Relaxed structures from a DFT study of the reaction NH3(g) + CH3* → NH2* + CH4(g) (exchange with a surface group; the molecule's H atom bonds to the surface group's C atom, and the rest of the molecule stays on the surface) at a surface Sc atom next to N on otherwise clean GaN(10-10)

They can include metastable forms and reference structures, such as a clean host or a free molecule. Learned potentials proposed many of the starting structures, and made any amorphous part.

A slab (CGa47H23N49Sc), relaxed in r2SCAN+rVV10 with the first 48 atoms held:
121
Lattice="12.7076 0 0 0 10.3482 0 0 0 25" pbc="T T F"
H 0 4.658 6
H 3.177 4.658 6
H 6.354 4.658 6
H 9.531 4.658 6
H 0 9.832 6
H 3.177 9.832 6
H 6.354 9.832 6
H 9.531 9.832 6
H 0 2.281 6.529
H 3.177 2.281 6.529
H 6.354 2.281 6.529
H 9.531 2.281 6.529
H 0 7.455 6.529
H 3.177 7.455 6.529
H 6.354 7.455 6.529
H 9.531 7.455 6.529
Ga 0 0 7.483
Ga 3.177 0 7.483
Ga 6.354 0 7.483
Ga 9.531 0 7.483
N 0 1.949 7.483
N 3.177 1.949 7.483
N 6.354 1.949 7.483
N 9.531 1.949 7.483
Ga 0 5.174 7.483
Ga 3.177 5.174 7.483
Ga 6.354 5.174 7.483
Ga 9.531 5.174 7.483
N 0 7.123 7.483
N 3.177 7.123 7.483
N 6.354 7.123 7.483
N 9.531 7.123 7.483
Ga 1.589 2.587 8.4
Ga 4.765 2.587 8.4
Ga 7.942 2.587 8.4
Ga 11.119 2.587 8.4
N 1.589 4.536 8.4
N 4.765 4.536 8.4
N 7.942 4.536 8.4
N 11.119 4.536 8.4
Ga 1.589 7.761 8.4
Ga 4.765 7.761 8.4
Ga 7.942 7.761 8.4
Ga 11.119 7.761 8.4
N 1.589 9.71 8.4
N 4.765 9.71 8.4
N 7.942 9.71 8.4
N 11.119 9.71 8.4
N 1.596 1.932 10.215
N 4.757 1.93 10.225
N 7.935 1.932 10.217
N 11.127 1.928 10.219
Ga 1.589 5.123 10.247
Ga 4.761 5.131 10.238
Ga 7.942 5.126 10.247
Ga 11.123 5.127 10.249
N 1.59 7.091 10.22
N 4.766 7.095 10.219
N 7.942 7.093 10.222
N 11.119 7.095 10.219
Ga 1.584 10.324 10.234
Ga 4.763 10.321 10.239
Ga 7.947 10.319 10.239
Ga 11.12 10.315 10.243
Ga 0.02 2.583 11.129
Ga 6.334 2.573 11.144
Ga 9.532 2.58 11.097
Ga 0.001 7.756 11.101
Ga 3.176 7.755 11.099
Ga 6.354 7.761 11.098
Ga 9.532 7.764 11.102
N 3.17 9.688 11.146
N 6.356 9.692 11.147
Ga 3.175 2.576 11.173
N 0.004 4.523 11.168
N 3.189 4.524 11.173
N 6.34 4.522 11.173
N 9.529 4.52 11.168
N 0.004 9.693 11.16
N 9.532 9.699 11.165
N 3.114 1.923 12.99
N 6.41 1.91 12.984
N 9.546 1.906 12.989
N 12.701 1.913 12.99
Ga 3.134 5.111 13.049
Ga 6.367 5.13 13.043
N 0.001 7.078 12.992
N 3.191 7.089 13.005
N 6.337 7.091 13.006
N 9.534 7.08 12.993
Ga 3.136 10.339 13.022
Ga 6.399 10.325 13.041
Ga 0.023 5.121 13.095
Ga 9.539 5.136 13.089
Ga 9.537 10.31 13.091
Ga 12.696 10.319 13.061
Ga 7.966 2.734 13.613
Ga 11.126 2.732 13.61
Ga 1.587 7.891 13.63
Ga 7.945 7.894 13.629
Ga 11.123 7.901 13.629
Ga 4.761 7.977 13.611
Ga 1.561 2.671 13.853
N 1.594 4.526 13.928
N 4.763 4.495 13.906
N 7.937 4.531 13.898
N 11.125 4.521 13.899
N 1.58 9.687 13.912
N 7.949 9.681 13.897
N 11.126 9.691 13.904
N 4.761 9.781 13.859
Sc 4.751 2.364 14.18
H 4.758 4.847 14.867
H 1.523 0.674 15.348
N 1.55 1.675 15.634
H 2.412 1.838 16.156
H 0.762 1.882 16.238
C 4.677 2.128 16.411
H 5.724 2.251 16.73
H 4.393 1.129 16.766
H 4.118 2.868 17.001

A slab (Ga47H19N49Sc), relaxed in r2SCAN+rVV10 with the first 48 atoms held:
116
Lattice="12.7076 0 0 0 10.3482 0 0 0 25" pbc="T T F"
H 0 4.658 6
H 3.177 4.658 6
H 6.354 4.658 6
H 9.531 4.658 6
H 0 9.832 6
H 3.177 9.832 6
H 6.354 9.832 6
H 9.531 9.832 6
H 0 2.281 6.529
H 3.177 2.281 6.529
H 6.354 2.281 6.529
H 9.531 2.281 6.529
H 0 7.455 6.529
H 3.177 7.455 6.529
H 6.354 7.455 6.529
H 9.531 7.455 6.529
Ga 0 0 7.483
Ga 3.177 0 7.483
Ga 6.354 0 7.483
Ga 9.531 0 7.483
N 0 1.949 7.483
N 3.177 1.949 7.483
N 6.354 1.949 7.483
N 9.531 1.949 7.483
Ga 0 5.174 7.483
Ga 3.177 5.174 7.483
Ga 6.354 5.174 7.483
Ga 9.531 5.174 7.483
N 0 7.123 7.483
N 3.177 7.123 7.483
N 6.354 7.123 7.483
N 9.531 7.123 7.483
Ga 1.589 2.587 8.4
Ga 4.765 2.587 8.4
Ga 7.942 2.587 8.4
Ga 11.119 2.587 8.4
N 1.589 4.536 8.4
N 4.765 4.536 8.4
N 7.942 4.536 8.4
N 11.119 4.536 8.4
Ga 1.589 7.761 8.4
Ga 4.765 7.761 8.4
Ga 7.942 7.761 8.4
Ga 11.119 7.761 8.4
N 1.589 9.71 8.4
N 4.765 9.71 8.4
N 7.942 9.71 8.4
N 11.119 9.71 8.4
N 1.585 1.928 10.202
N 4.775 1.926 10.203
N 7.933 1.935 10.23
N 11.138 1.931 10.236
Ga 1.58 5.127 10.245
Ga 4.767 5.136 10.232
N 1.584 7.093 10.221
N 4.771 7.095 10.216
N 7.937 7.092 10.227
N 11.118 7.095 10.221
Ga 1.577 10.32 10.233
Ga 4.767 10.319 10.231
Ga 7.948 10.319 10.241
Ga 11.124 10.317 10.25
Ga 7.939 5.123 10.253
Ga 11.122 5.123 10.253
Ga 3.18 2.592 11.091
Ga 9.538 2.579 11.11
Ga 3.177 7.742 11.094
Ga 6.35 7.755 11.107
Ga 9.531 7.762 11.105
Ga 12.705 7.766 11.109
N 3.176 9.671 11.12
Ga 0.037 2.577 11.167
Ga 6.324 2.574 11.159
N 0.002 4.516 11.169
N 3.191 4.535 11.155
N 6.333 4.524 11.187
N 9.525 4.519 11.171
N 0.003 9.704 11.176
N 6.352 9.69 11.153
N 9.53 9.699 11.168
N 3.138 1.909 12.844
N 6.357 1.921 13.02
N 9.548 1.909 13.008
Ga 3.138 5.104 13.038
N 3.211 7.089 13.007
N 6.313 7.089 13.031
N 9.526 7.076 12.996
N 12.706 7.072 12.991
Ga 3.114 10.323 12.97
Ga 6.399 10.337 13.034
N 0.048 1.922 13.068
Ga 0.023 5.112 13.094
Ga 6.337 5.107 13.069
Ga 9.532 5.129 13.094
Ga 0.003 10.326 13.111
Ga 9.538 10.31 13.096
Ga 7.946 2.727 13.615
Ga 11.146 2.725 13.649
Ga 1.589 7.88 13.625
Ga 7.937 7.89 13.63
Ga 11.122 7.894 13.63
Ga 4.753 8.017 13.628
Ga 1.661 2.668 13.93
N 4.739 4.404 13.937
N 1.6 4.536 13.908
N 7.925 4.525 13.904
N 11.12 4.52 13.897
N 1.601 9.673 13.893
N 7.941 9.681 13.896
N 11.121 9.683 13.905
N 4.747 9.837 13.885
Sc 4.575 2.236 14.164
H 4.707 4.817 14.874
N 2.678 2.063 15.52
H 2.451 1.089 15.722
H 2.477 2.594 16.361
